Simulation summary

intermetallic Lu3Zr2Bi3(10-10) surface (P63/mcm) by r2SCAN+rVV10 -> vacuum work function 3.95 eV